[HSE06 hybrid DFT] O vacancy with added N near the interface of amorphous Al2O3 on ZnO(11-20), within non-crystalline Al2O3, 0.5 Å from interface no. 1 (remark: one site in one model; shallow levels aren't counted; the defect moves or rebonds away from this site; includes a wider rearrangement of the stack; a more oxidized form may be more stable; a charge that is stable in HSE06 wasn't tried in r2SCAN): equilibrium trap charge state with the Fermi level at E_v of ZnO = 5 e, charge state with the lowest formation energy for E_F at the CBM of ZnO = -1 e